DFT results

[LDA on r2SCAN+rVV10 geometries] freestanding HfO2 membrane with (-111) faces and 5 cation layers, derived from the monoclinic P21/c polymorph, with 3 HCl taken up on each face per 44 Å² cell (remark: not checked against measurements): surface energy γ (mean of both faces, relative to the crystal and free HCl at 0 K) = -0.5 J/m^2, energy with respect to the bulk monoclinic (P21/c) phase and isolated HCl at 0 K = -137.8 meV per cation, adsorption energy per HCl relative to the bare film (negative if favorable) = -1.725 eV
[r2SCAN+rVV10] isolated slab with 8 metal-atom layers built from bulk ferroelectric Pca21 ZrO2 in the (110) orientation, polar axis c, with 1 × (O replaced by 2 F) on each face per 37 Å² cell (remark: not checked against measurements): surface energy γ (mean of both faces, relative to the crystal and free HF and H2O at 0 K) = 0.5 J/m^2, energy measured from bulk monoclinic (P21/c) and reservoirs of free HF and H2O at 0 K = 183.1 meV per cation, parent-crystal ΔE vs. bulk monoclinic (P21/c) = 34.8 meV per cation, reaction energy relative to the bare film per O replaced by 2 F, consuming HF and releasing H2O (negative if favorable) = -3.186 eV, absolute vacuum-level difference between the two surfaces = 0.00 eV, ionisation energy minus that of the adsorbate-free film (taken from the bulk valence band edge, mean of both sides) = 2.11 eV
[r2SCAN+rVV10] isolated slab with 6 metal-atom layers built from bulk ferroelectric Pca21 Hf0.5Zr0.5O2 in the (100) orientation, polar axis c, Hf and Zr in alternate planes, 1×2 cell, bare (remark: not checked against measurements): surface energy γ (mean of both faces) = 1.9 J/m^2, energy above the bulk monoclinic (P21/c) polymorph = 535.8 meV per cation, parent-crystal ΔE vs. bulk monoclinic (P21/c) = 38.7 meV per cation, difference in vacuum energy level, positively poled face minus negatively poled face = -0.19 eV